DFT results

Calculations on a Zn atom (bonded to 4 O; 3.91 Å from the defect) at an O vacancy (charge 0; the missing O was bonded to 1 Ga and 3 Zn; nearest metals Zn at 1.5 Å, Zn at 1.6 Å, Zn at 1.6 Å, Ga at 2.6 Å and Zn at 3.2 Å) in amorphous oxide of Ga and Zn in the atomic ratio 1:5 with HSE06 on r²SCAN geometries (remark: such values missed their lab check; a learned potential made the glass) yield a quadrupole coupling C_Q of ⁶⁷Zn of -20.4 MHz.
With LAK on r²SCAN geometries, we obtain for a Zn atom (neighbours O at 1.82, 1.84 and 1.97 Å; nearest metal Zn at 2.75 Å; 2.13 Å from the defect) at an O vacancy (charge +2; the missing O was bonded to 2 Ga and 2 Zn; nearest metals Zn at 2.1 Å, Ga at 2.5 Å, Ga at 2.6 Å, Ga at 2.6 Å and Zn at 2.7 Å) in amorphous oxide of Ga and Zn in the atomic ratio 1:2 (remark: such values missed their lab check; a learned potential made the glass) a quadrupole coupling C_Q of ⁶⁷Zn of 53.2 MHz and a field-gradient asymmetry η of 0.56.
With LAK on r²SCAN geometries, we obtain for a Zn atom (bonded to 4 O; 2.85 Å from the defect) at an O vacancy (charge 0; the missing O was bonded to 2 In and 2 Zn; nearest metals Zn at 1.7 Å, In at 1.9 Å, In at 2.3 Å, Zn at 2.3 Å and Zn at 2.9 Å) in amorphous oxide of In and Zn in the atomic ratio 1:5 (remark: such values missed their lab check; a learned potential made the glass; it may ionize in a larger cell) a quadrupole coupling C_Q of ⁶⁷Zn of -16.4 MHz.
Calculations on a Zn atom (bonded to 5 O; 2.06 Å from the defect) at an O vacancy (charge +2; the missing O was bonded to 1 In and 3 Zn; nearest metals Zn at 1.9 Å, Zn at 2.1 Å, In at 2.5 Å, Zn at 2.6 Å and Zn at 3.1 Å) in amorphous 2:1:3 indium-gallium-zinc oxide with LAK on r²SCAN geometries (remark: such values missed their lab check; a learned potential made the glass) yield a quadrupole coupling C_Q of ⁶⁷Zn of 11.8 MHz.
Calculations on a Zn atom (bonded to 4 O at 2.00 to 2.08 Å) in amorphous oxide of In and Zn in the atomic ratio 1:3 (undefected host, quenched structure no. 5) with DFT-r2SCAN (remark: such values missed their lab check; a learned potential made the glass) yield a quadrupole coupling C_Q of ⁶⁷Zn of 13.0 MHz and a field-gradient asymmetry η of 0.87.
With LAK on r²SCAN geometries, we obtain for a Zn atom (bonded to 4 O; 2.98 Å from the defect) at an O vacancy holding one H (charge -1; as H on metal; the missing O was bonded to 2 In and 2 Zn; nearest metals Zn at 1.9 Å, In at 1.9 Å, Zn at 2.4 Å, In at 2.6 Å and Zn at 3.0 Å) in amorphous oxide of In and Zn in the atomic ratio 1:2 (remark: such values missed their lab check; a learned potential made the glass; it may ionize in a larger cell; metals trap two of the electrons, and in HSE06 such forms are almost never as stable as charge +1) a quadrupole coupling C_Q of ⁶⁷Zn of 18.4 MHz.